{"formula": "vysotskite (PdS)", "case": "under uniaxial strain of +2.4% in the [100] direction, other dimensions fixed", "xc": "HSE", "mean distance to the nearest neighbour [Å]": 2.339, "shortest distance from Pd to its first shell of neighbours [Å]": 2.323, "longest distance from Pd to its first shell of neighbours [Å]": 2.381}